Simulation summary

formula & space group & case & functional & computed band gap [eV] & experiment \\
\hline
ScInAl2Sb4 & P3m1 & 2 + 2 superlattice & MS0 & 0.00 & - \\
Sc$_{4}$Mn$_{2}$Fe$_{2}$Si$_{3}$Ge & Pm, monoclinic & superlattice with 2/2 periodicity & BEEF-vdW & 0.00 & - \\
AuSF & C2/m, monoclinic & - & HISS+SOC & 0.00 & - \\
LaSc$_{2}$Si & Cmcm, orthorhombic & - & PBEsol & 0.00 & - \\
LiMgIr$_{4}$Sn$_{4}$ & P2$_{1}$/m, monoclinic & superlattice with 2/2 periodicity & r²SCAN & 0.00 & - \\
Cs$_{2}$PdBiSb & Amm2, orthorhombic & superlattice with 1/1 periodicity & SG4 & 0.61 & - \\
CsCN & R3m, rhombohedral & - & DD-PBE0 & 8.48 & - \\
MnSeTe & - & free-standing 2D crystal & HSE06 & 0.00 & - \\
HfZrW2Si2 & Fmm2 & - & MVS & 0.00 & - \\
SnGeS$_{4}$ & I-4, tetragonal & superlattice with 1/1 periodicity & HSE06 & 3.40 & - \\
w-AlN & - & - & r²SCAN & 4.94 & band gap = 5.9 eV \\
Ta$_{2}$Pd$_{5}$Ir$_{5}$ & P2/m, monoclinic & superlattice with 1/1 periodicity & HSE06 & 0.00 & - \\
ST12 Si & - & - & PBEsol & 1.00 & Si (phase not stated): band gap = 1.1 eV (indirect, bulk) \\
MgSnO$_{3}$ & Cmcm, orthorhombic & - & revM11 & 9.58 & MgSnO3 (phase not stated): optical gap = 3.38 eV (film, direct allowed, spray-deposited from 1:1 Mg:Sn solution, annealed at 500 C, Tauc plot) \\
SrPd$_{2}$GaSi & P4/nmm, tetragonal & - & optB88-vdW & 0.00 & - \\
HfTiAg$_{2}$ & P2$_{1}$/m, monoclinic & superlattice with 4/4 periodicity & LDA & 0.00 & - \\
Ti$_{6}$ZnSn & P4/mmm, tetragonal & superlattice with 2/2 periodicity & PBEsol & 0.00 & - \\
Cd$_{2}$MgSe$_{2}$Te & Imm2, orthorhombic & - & evGW0@PBEsol & 1.76 & - \\
Ni$_{3}$Bi & Pm-3m, cubic & - & HSE06 & 0.00 & - \\
Ni$_{4}$Au & Immm, orthorhombic & - & HSE06 & 0.00 & - \\
Ca$_{2}$PN$_{3}$ & Cmc2$_{1}$, orthorhombic & - & PBEsol & 2.25 & - \\
Ti2W2S5Se3 & Cm & - & rev-vdW-DF2 & 0.00 & - \\
MnFeNi4GaSi & P4/mmm & 1 + 1 superlattice & HSE06 & 0.00 & - \\
CuAuAgIn & P2$_{1}$/m, monoclinic & superlattice with 2/2 periodicity & vdW-DF2 & 0.00 & - \\